Simulation summary

crystal & symmetry & system & functional & remark & density of electronic states g(E) within roughly 0.2 eV on either side of the Fermi level [states/eV per atom] \\
\hline
PdAu2Al6 & Immm & (001) surface, 12.6 Å film & r²SCAN+rVV10 & - & 0.373 \\
TiRu$_{2}$Al(110) & P4/mmm & film 8.5 angstroms in thickness & GGA-PBEsol & - & 0.695 \\
La$_{2}$Ni$_{2}$AsP(11$\bar{2}$0) & P$\bar{6}$m2 & film 8.1 angstroms in thickness & vdW-DF-C09 & - & 0.357 \\
Ti3MoRu2 & P4/mmm & - & LDA & - & 0.706 \\
AuAsTe$_{4}$(010) & C2/m & film 4.2 angstroms in thickness & GGA-PBEsol & doubtful & 0.583 \\
RuRh$_{2}$Pt$_{6}$(010) & C2/m & film 7.7 angstroms in thickness & r²SCAN+SOC & - & 1.452 \\
Nb$_{5}$Co & Cmmm & - & MGGAC & - & 0.872 \\
AuInSn(110) & F$\bar{4}$3m & film 4.7 angstroms in thickness & HSEsol+SOC & doubtful & 0.482 \\